First-principles data

substitutional O at the N site in an amorphous HfO2 stack between TiN(001) electrodes with 5.2 extra O/nm² (depth in electrode 4.3 Å (from interface 1), coordination 6 Ti, sheet density 8.6×10¹³ cm⁻²) was studied in LAK (remark: one site in one model; not checked against measurements), where its formation energy with the electron reservoir at the electrode Fermi level and O2 and N2 molecules as the atomic reservoirs equals -1.62 eV.